First-principles data

With r2SCAN, we obtain for an O atom (bonded to 2 In and 1 Ga; 2.69 Å from the defect) at interstitial H (charge -1; as a hydroxyl; nearest metals Ga at 2.3 Å, In at 2.8 Å, In at 2.9 Å, In at 3.2 Å and In at 3.3 Å) in a-InGaZnO4 (remark: not checked against measurements; a learned potential made the glass; it may ionize in a larger cell; metals trap two of the electrons, and in HSE06 such forms are almost never as stable as charge +1; without the cell's charged background, about 0.2 eV higher per unit of positive charge; with the core hole its sign may differ) an O 1s binding energy shift in the initial-state approximation, relative to the O mean in the pristine film of -0.42 eV and an initial-state chemical shift of the O 1s XPS binding energy from the same atom's defect-free value of -0.16 eV.